Computed values

HSE run on wurtzite GaN [P63mc], Li on Ga's site next to O on N's site, charge 0, spin 1/2, about Cs symmetry, nucleus: Ga with 4 N at 1.92 to 1.96 Å, 1.94 Å from the atom with the most spin, mean of 2 alike (remark: the isotropic part lacks core polarization) finished: isotropic ⁶⁹Ga hyperfine coupling a = -93.3 MHz, axial ⁶⁹Ga hyperfine coupling b (A∥ = a + 2b) = 0.47 MHz
HSE run on β-Ga2O3, titanium-on-gallium substitution next to interstitial hydrogen (Ti_{Ga}–H_{i}), charge +1, spin 1/2, on the Ga site with 6 O at a mean 2.00 Å, about C1 symmetry, nucleus: Ga with 4 O at 1.83 to 1.87 Å, 3.42 Å from the atom with the most spin (remark: the isotropic part lacks core polarization) finished: isotropic ⁶⁹Ga hyperfine coupling a = 21.2 MHz, axial ⁶⁹Ga hyperfine coupling b (A∥ = a + 2b) = 0.94 MHz
HSE run on zinc-blende GaAs [F-43m], W on Ga's site, charge 0, spin 1/2, about D2d symmetry, nucleus: Ga with 4 As at 2.45 to 2.47 Å, 4.02 Å from the atom with the most spin, mean of 8 alike (remark: the ground state is unsure; the isotropic part lacks core polarization) finished: isotropic ⁶⁹Ga hyperfine coupling a = 14.2 MHz, axial ⁶⁹Ga hyperfine coupling b (A∥ = a + 2b) = 1.38 MHz